Calculated properties

formula  space group  system  functional  remark  result
niobium phosphide NbP  P-6m2  -  SCAN  -  near-Fermi-level density of states (DOS, window half-width ≈ 0.2 eV) 0.205 states/eV per atom
Y2SiGeO7  Cm  -  MACE-MPA-0+D3(BJ) (machine-learned potential)  -  minimum optical phonon frequency ω_min at the Γ point (imaginary modes negative) 95.62 1/cm
B3P2Sb  Cmc21  -  r²SCAN  -  calculated band gap 0.65 eV
In6P5As  C222  (001)-plane biaxial strain: +2%  PBEsol  -  lattice constant a 6.028 Å; unit-cell parameter b 18.07 Å; cell parameter along the c axis 5.775 Å; theoretical density 4.849 g/cm³; mean nearest-neighbor separation 2.567 Å; d_min(In–first shell) 2.560 Å
rubidium lanthanum lead oxide RbLaPb2O6  P4/mmm  -  MACE-MPA-0 (machine-learned potential)  without LO-TO splitting  highest-frequency Γ mode without LO–TO splitting 548 1/cm
CdZnSSe  P3m1  (0001)-plane biaxial strain: -2.25%  PBEsol  -  volume 23.2 Å³ per atom
MnFeGa2F10  C2/m  +1.5% biaxial strain in the (001) plane  PBE  doubtful  ΔE vs. the undeformed cell 2.188 meV per atom
MgZnGe2O6  Cm  -  HSE06@PBE  -  calculated minimum vertical band gap 2.406 eV